| formula | case | functional | remark | result |
|---|---|---|---|---|
| Cl_O in amorphous In-Zn oxide (In:Zn = 5:1) | for EF at the conduction band minimum and ½Cl2 and ½O2 reservoirs, at the oxygen site formerly bound to indium at 2.04, 2.07 and 2.11 Å | HSE06 (relaxed in HSE06) | a learned potential made the glass; not checked against measurements; one site in one model; it settled at another place or with other bonds | formation energy at charge +1 0.28 eV |
| SiHI2 on NbSi2(10-12) with Si termination and an Cl precoverage of 9.1 per nm² | slab area 1.53 × 10⁻¹⁴ cm² per cell | r2SCAN+rVV10//rev-vdW-DF2 | the same calculation in rev-vdW-DF2 missed its lab check on clean surfaces; the surface itself rearranges; the layer rearranges into a higher form than its reference, and a lower one may exist; the layer has a lower arrangement that the search missed; the search may have missed a lower arrangement of the layer; may include a further rebuilding of the surface | formation energy w.r.t. HI(g) + SiH4(g) + H2(g) -1.46 eV |
| CH3NH adsorbed on Pt(111) | - | RPBE//rev-vdW-DF2 | the same calculation in rev-vdW-DF2 missed its lab check | formation energy w.r.t. CH4(g) + NH3(g) + H2(g) 1.55 eV |
| interstitial C near the nitrided SiO2/4H-SiC(11-20) interface | 2.3 Å into the 4H-SiC from interface 2, bonded to 1 C + 1 N + 1 Si at charge +2, bonded to 4 Si at charge -1, Fermi level at the VBM of 4H-SiC, against graphite | HISS | one site in one model; its depth differs with its charge; not checked against measurements | formation energy of the defect with charge q = +2 3.16 eV |